First-principles data

CrW2Ni9 (space group P-3m1, no. 164); r²SCAN; formation energy 0.06 eV per atom
ScInZr2N4 (space group Cmmm); GGA-PBEsol; cell volume per atom 11.8 Å^3/atom